| crystal | space group | system | functional | unit cell dimension a [Å] | unit-cell parameter c [Å] | ρ_calc [g cm⁻³] | average nearest-neighbor distance [Å] | min. Ti–1NN distance [Å] | maximum distance from Ti to its first-shell neighbors [Å] | observed |
|---|---|---|---|---|---|---|---|---|---|---|
| TiS2 | P-3m1, trigonal | biaxial ε_∥ = +3%, (0001) plane | PBE+D3(BJ) | 3.458 | 5.448 | 3.297 | 2.431 | 2.431 | 2.431 | unstrained TiS2 (CdI2 type, P-3m1): a = 3.408, c = 5.701 Å; unstrained TiS2 (P-3m1): density 3.22 g/cm³ (approximate) |